Simulation summary

Calculations on GeSi$_{3}$ (space group P3m1) (+1.6% biaxial strain in the (0001) plane) with PBEsol (remark: doubtful: the gap is so narrow that the bands may be inverted) yield an electron effective mass m* of 0.28 m_0.

With LDA, we obtain for ZnSiN2 (space group R-3m) (+1.6% biaxial strain in the (0001) plane) (remark: doubtful) an electron effective mass m* of 0.43 m_0.